[HSE06-D3//r²SCAN+rVV10] HfCp(NMe2)3 adsorbed on bare MgO(100), associative (non-dissociative) adsorption at 0.71 nm⁻² (remark: not checked against measurements): ΔE_ads (negative means binding) = -1.40 eV
[RPBE + harmonic transition-state theory on rescaled r²SCAN geometries and vibrations] Al3Sc (Pm-3m), Ar migration by the interstitial mechanism, at rest Ar takes a site of Al and pushes that atom out (remark: not checked against measurements; the small cell strains the interstitial, raising its energy; most of the impurity would be trapped at vacancies, so a measured diffusivity would be lower): log₁₀[D(100 °C)/(m² s⁻¹)] = -32.9, log₁₀[D(400 °C)/(m² s⁻¹)] = -21.3, log₁₀[D(800 °C)/(m² s⁻¹)] = -16.0, activation energy for diffusion from the Arrhenius slope at 400 °C = 1.92 eV, log10 D0 (D0 in m²/s, T = 400 °C) = -7.0
[binary-encounter-Bethe (BEB) theory on Hartree-Fock orbitals with an ωB97M-V threshold] gaseous MoF6, name: molybdenum hexafluoride (remark: not checked against measurements; Hartree-Fock's electronic state may differ from DFT's): Maxwellian electron-impact ionization rate coefficient at Te = 2 eV = 8e-18 m³/s, Maxwellian electron-impact ionization rate coefficient at Te = 3 eV = 1.8e-16 m³/s, Maxwellian electron-impact ionization rate coefficient at Te = 5 eV = 2.7e-15 m³/s, Maxwellian electron-impact ionization rate coefficient at Te = 10 eV = 2.7e-14 m³/s
[r²SCAN] a-In-Zn-O (cation ratio In:Zn = 1:3), O atom (bonded to 2 In and 2 Zn; 3.17 Å from the defect) at interstitial H (charge -1; as a hydroxyl; nearest metals Zn at 2.6 Å, In at 2.7 Å, In at 2.8 Å, Zn at 2.9 Å and Zn at 2.9 Å) (remark: such values missed their lab check; a learned potential made the glass; it may ionize in a larger cell; metals trap two of the electrons, and in HSE06 such forms are almost never as stable as charge +1): electric quadrupole coupling constant C_Q of the O-17 nucleus = -2.06 MHz, quadrupolar asymmetry = 0.80
[r²SCAN] interstitial C near SiO2 on the (0001) and (000-1) faces of 4H-SiC, 0.6 Å into the amorphous SiO2 from interface 2, the C face, (000-1), of 4H-SiC against SiO2, bonded to 1 C + 2 O at charge +2, bonded to 1 C + 1 H + 1 O + 1 Si at charge -2 (remark: one site in one model; one charge is only metastable; includes a wider rearrangement of the stack; the defect moves or rebonds away from this site; the same calculation in HSE06 missed its lab check): E(-1/-2) − EV in terms of the 4H-SiC valence band edge = 3.29 eV
[HSE06] alpha-AlF3, Zn(Al) center, using elemental reference phases for the atomic chemical potentials (remark: a lower state may be missing; not checked against measurements): defect formation enthalpy with the Fermi energy at midgap = 5.77 eV, ground-state defect charge for EF − EV = Eg/2 = -1 e, E_f(q = +1, EF = E_VBM) = 8.77 eV, E_f(q = 0, EF = E_VBM) = 9.22 eV, E_f(q = -1, EF = E_VBM) = 11.04 eV
[HSE06-D3(BJ)//r²SCAN+rVV10] α-Al2O3(0001), hydroxylated, 15.3 bridging OH groups/nm², reaction O-H* + O-SiH2(NHtBu)* → (O)2SiH2* + tBuNH2 (later ligand exchange; following O-H* + SiH2(NHtBu)2 → O-SiH2(NHtBu)* + tBuNH2; the grafted Si is bonded to one O of the surface), 1.37 nm² simulation cell (remark: not checked against measurements; the by-product is still bonded): ΔE_rxn (adsorbed products, before desorption) = 0.53 eV
[r²SCAN+rVV10] Sc-doped wurtzite GaN with Sc on 8.33% of cation sites, (0001) film, -3% biaxial strain, one Ga44Sc4N48 SQS: mass density ρ = 6.132 g/cm3, effective polar phonon frequency (⊥ c) = 588 cm^-1, effective polar phonon frequency along c = 559 cm^-1
[r²SCAN] ZrN (Fm-3m), Al migration by the vacancy mechanism, on Zr's site, paired with a vacancy of Zr: QTAIM (Bader) net atomic charge of Al at the saddle point = 2.43 e, Al magnetic moment at the saddle point = 0.0 μB, relaxation volume at the saddle point = -0.1 Å3, shortest Al–N separation in the transition-state geometry = 1.90 Å
[LAK] tetragonal Ni2BaP4, r2SCAN-relaxed structure: areal ballistic conductance for transport normal to the (001) plane = 0.353 ×10¹⁵ S/m², areal ballistic conductance for transport normal to the (100) plane = 0.361 ×10¹⁵ S/m², areal ballistic conductance for transport normal to the (110) plane = 0.398 ×10¹⁵ S/m², areal ballistic conductance for transport normal to the (101) plane = 0.382 ×10¹⁵ S/m², areal ballistic conductance for transport normal to the (111) plane = 0.398 ×10¹⁵ S/m²
[binary-encounter-Bethe (BEB) theory on Hartree-Fock orbitals with an ωB97M-V threshold] gaseous AlFI, name: fluoroiodoaluminium (remark: not checked against measurements): Maxwellian electron-impact ionization rate coefficient at Te = 2 eV = 4.9e-16 m³/s, Maxwellian electron-impact ionization rate coefficient at Te = 3 eV = 3.3e-15 m³/s, Maxwellian electron-impact ionization rate coefficient at Te = 5 eV = 1.8e-14 m³/s, Maxwellian electron-impact ionization rate coefficient at Te = 10 eV = 7.7e-14 m³/s
[r²SCAN with HSE06 band edges] rhombohedral GaInZnO4 (#160), Rh(Zn) center: zero-phonon line for electron capture in charge state +2 = 1.62 eV, Franck–Condon shift for electron capture at charge +2 = 0.92 eV, mean energy of the phonons coupled to electron capture by a center of charge +2 = 68 meV, HR factor S, lower limit (e⁻ capture, charge state +2) = 13.5, classical nonradiative multiphonon (NMP) barrier for electron capture in charge state +2 = 0.14 eV, photoluminescence linewidth at 300 K for recombination of a conduction-band electron with the defect in charge state +2 = 0.63 eV
[rev-vdW-DF2] Pt(111) with adsorbed CH2OH: net Bader charge of the adsorbate = 0.13 e, ΔΦ upon adsorption (1 adsorbate per 1.29 nm²) = -0.31 eV, wavenumber of the stiffest harmonic adsorbate mode = 3533 cm^-1
[r²SCAN+rVV10//rev-vdW-DF2] Mo(110) with adsorbed MoO2 (remark: the same calculation in rev-vdW-DF2 missed its lab check; some starts fell apart, so it may be short-lived): binding energy to the surface (negative if bound) = -6.63 eV, ΔEf (vs. Mo(s), H2O(g), H2(g)) = -2.19 eV
[r²SCAN+rVV10] adsorbate-free W(110), surface W atom (bonded to 10 W, and to N of the adsorbate; 0.1 Å above the adsorbate-free surface's top heavy atom) beside intact adsorbed SiMe3(NHSiMe3), surface concentration Γ = 0.88 nm⁻² (remark: at best metastable, as a reacted form is lower): shortest W-W bond distance = 2.75 Å, longest W–W bond length = 3.20 Å, distance from surface W to the bonded N atom of the adsorbate = 2.56 Å
[r²SCAN-D4//ωB97X-D3(BJ)] gaseous TiCl2(OMe)2, name: dichlorodimethoxotitanium (remark: not checked against measurements): vertical ionization potential = 9.96 eV, adiabatic ionization energy (AIE) = 9.69 eV, vertical electron affinity (VEA) = 0.48 eV, adiabatic EA = 1.24 eV, vertical detachment energy (VDE) of the anion = 1.77 eV